DFT results

When Rb2K2Au4Se3S (Imm2, orthorhombic) is calculated with LDA (remark: doubtful: it includes the strain energy of another functional's geometry), the alloy formation enthalpy from the Amm2 parent compounds RbKAu2S2 and RbKAu2Se2 is 2.885 meV atom⁻¹.
We ran r²SCAN+rVV10 on ReNiPdSe6 (P312, trigonal) (lattice parameters set to MnNiPdSe6 values) (remark: without LO-TO splitting) and found that its highest optical phonon frequency at Γ is 238 cm⁻¹.